Simulation summary

MnPd4Zn (P2_1/m) was studied in MACE-MPA-0 (machine-learned potential) (remark: not the ground state), where its B0 equals 137 GPa.

GeMgO4Zn (Imma) was studied in MACE-MPA-0 (machine-learned potential), where its B0 equals 145 GPa.

Within r2SCAN, K8SSe3 (Pm-3m) is found to have a B0 of 18 GPa.

Al4BaCaGa4 (Cmmm) was studied in MACE-MPA-0 (machine-learned potential), where its B0 equals 49 GPa.

ZnZrO3 (R3c) was studied in MACE-MPA-0+D3(BJ) (machine-learned potential), where its B0 equals 162 GPa.

LaSi2NbO8 (I-4m2) was studied in PBEsol, where its B0 equals 183 GPa.

HgS2Zn (P3m1) was studied in PBEsol, where its B0 equals 66 GPa.

NbO10P2Ta (P4mm) was studied in PBE, where its B0 equals 99 GPa.

N3NbTiZr (Imm2) was studied in SevenNet-0 (machine-learned potential), where its B0 equals 282 GPa.

Within PET-MAD-S 1.6 (machine-learned potential), AgBr2Cl3Li4 (Immm) is found to have a B0 of 34 GPa.

Within PBE, Pb4Te3S (Pm-3m) is found to have a B0 of 41 GPa.

BrCl2Na3 (P-6m2) was studied in PBE, where its B0 equals 22 GPa.

As4CdGe2Mg (I-4) was studied in SevenNet-0+D3(BJ) (machine-learned potential), where its B0 equals 57 GPa.

MoNTi (P3m1) was studied in PBEsol, where its B0 equals 246 GPa.

NbO10Sb2Ta (P1) was studied in MACE-MPA-0 (machine-learned potential), where its B0 equals 118 GPa.

Within PET-OMAD-S (machine-learned potential), Al2As2In3P3 (Cm) is found to have a B0 of 66 GPa.

Hg5S4Te (I-4m2) was studied in PET-MAD-S 1.6 (machine-learned potential), where its B0 equals 50 GPa.

CdHg4Te5 (I-4m2) was studied in Stillinger-Weber (force field), where its B0 equals 42 GPa.

Experiment gives CdSnO3 (phase not stated) a bulk modulus of 185 GPa. Within PBE, cadmium metastannate (C2/m) is found to have a B0 of 64 GPa.

Ge3Mn8Ru4Si (P-43m) was studied in SevenNet-l3i5 (machine-learned potential), where its B0 equals 215 GPa.

CoFe3NiPd (Amm2) was studied in SevenNet-l3i5 (machine-learned potential), where its B0 equals 179 GPa.

Within AM05, MgZnIn4O8 (F-43m) is found to have a B0 of 137 GPa.

In4S2SeTe (P3m1) was studied in PET-OMat-S+D3(BJ) (machine-learned potential), where its B0 equals 29 GPa.

AlGaInN3 (P3m1) was studied in PBE, where its B0 equals 156 GPa.

Within r2SCAN, Si3Sn5 (P-43m) is found to have a B0 of 57 GPa.

Within rigid-ion Morse (force field), GeO8SiSn2 (P2/m) is found to have a B0 of 253 GPa.

GeNi2Si (Pmn2_1) was studied in SevenNet-0 (machine-learned potential), where its B0 equals 149 GPa.

Within PBEsol, Ga4Al2P3N3 (C222) is found to have a B0 of 123 GPa.

Within SevenNet-l3i5 (machine-learned potential), Ti2NbCo9 (Cmmm) is found to have a B0 of 166 GPa.

O4SeTeY4 (Cmmm) was studied in PBE, where its B0 equals 81 GPa.

Within PET-OMat-S (machine-learned potential), Al2CoNiO6 (R3) is found to have a B0 of 201 GPa.

B4S7Sr (Pmn2_1) was studied in MACE-MPA-0 (machine-learned potential), where its B0 equals 67 GPa.